rubidium sodium lithium hydride RbNaLiH3 (Imm2, no. 44)
functional: PBEsol+D3(BJ)
remark: doubtful: it includes the strain energy of another functional's geometry
energy of mixing from RbNa2H3 and RbLi2H3 in the Immm structure: 16.74 meV/atom